Calculated properties

Compound	Symmetry	Functional	Result	experiment
PaHfTe4	P2/m	r²SCAN+rVV10	ΔEf -0.96 eV atom⁻¹	-
ilmenite NaBiO3	R-3	GGA-PBE	mass per unit volume 6.15 g/cc; cohesive energy of the solid 3.75 eV atom⁻¹	density = 6.5 g/cm³ (given as relative density)